Simulation summary

* Na-In co-doped wurtzite ZnO with 25% Na and 25% In on the cation sites, stress-free, one quasi-random Zn24Na12In12O48 cell: DFT-PBEsol (remark: not checked against measurements) a-axis lattice parameter 3.421 Å, c-axis lattice constant 5.279 Å
* Al0.75Sc0.25N in the flat-layer P6_3/mmc-type hexagonal structure (planarity imposed), with Ca on 8.33% and Ti on 8.33% of cation sites, stress-free, one quasi-random Al28Sc12Ti4Ca4N48 cell: DFT-PBEsol (remark: not checked against measurements) a-axis lattice parameter 3.469 Å, c-axis lattice constant 4.313 Å
* GaN in the flat-layer P6_3/mmc-type hexagonal structure (planarity imposed), with Ca on 16.7% and Ti on 16.7% of cation sites, clamped to the wurtzite phase's (0001) plane at 0% biaxial strain, one quasi-random Ga32Ca8Ti8N48 cell: r2SCAN+rVV10 (remark: not checked against measurements) a-axis lattice parameter 3.300 Å, c-axis lattice constant 4.892 Å
* rock-salt AlN co-doped with 8.33 at.% Be and 8.33 at.% Zr (cation basis), stress-free, one quasi-random Al40Be4Zr4N48 cell: r2SCAN+rVV10 (remark: not checked against measurements) a-axis lattice parameter 4.097 Å
* GaN, layered hexagonal, buckling suppressed by constraint, Gd dopant on 33.3% of cation sites, clamped to the wurtzite phase's (0001) plane at 0% biaxial strain, one quasi-random Ga32Gd16N48 cell: DFT (LDA) (remark: not checked against measurements) a-axis lattice parameter 3.373 Å, c-axis lattice constant 5.230 Å
* rock-salt AlN co-doped with 4.17 at.% Ga and 4.17 at.% La (cation basis), stress-free, one quasi-random Al44Ga2La2N48 cell: DFT-PBEsol (remark: not checked against measurements) a-axis lattice parameter 4.132 Å
* halite-structured Al0.67Sc0.33N with a cation-site Zn occupancy of 4.17% and an anion-site O occupancy of 4.17%, stress-free, one quasi-random Al30Sc16Zn2N46O2 cell: DFT (LDA) (remark: not checked against measurements) a-axis lattice parameter 4.186 Å
* layered hexagonal (held flat) Al0.67Sc0.33N with Hf on 4.17% of the cation sites and C on 4.17% of the anion sites, stress-free, one quasi-random Al30Sc16Hf2C2N46 cell: r2SCAN+rVV10 (remark: not checked against measurements) a-axis lattice parameter 3.448 Å, c-axis lattice constant 4.332 Å